1. NiAgCu2 in I4/mmm, neutral interstitial H atom (H_i), 32-atom supercell: r²SCAN+rVV10 density of electronic states g(E) within roughly 0.4 eV on either side of the Fermi level 0.512 states/eV per atom
2. ordered Hg0.5Zn0.5S0.75Se0.25 in Pm: SCAN0 calculated largest gap near EF 2.152 eV, calculated E_gap (HOMO-LUMO) 2.152 eV
3. cadmium sulfide (CdS) in R3m, (11-20) surface, d_slab = 10.3 Å: mBEEF VBM depth below vacuum 6.45 eV [observed: CdS (P63mc): ionisation energy = 7.21 eV]
4. ScCr2Pd9 in P4/mmm, neutral Cr antisite on the Pd site (Cr_Pd) (site 3 of 4), 48-atom supercell: r2SCAN (remark: not the ground state) density of electronic states g(E) within roughly 0.4 eV on either side of the Fermi level 0.943 states/eV per atom, spin polarisation in the vicinity of the Fermi level 41.84 %, total spin moment ms of the cell 29.31 μ_B, largest atomic spin magnetic moment 3.480 μ_B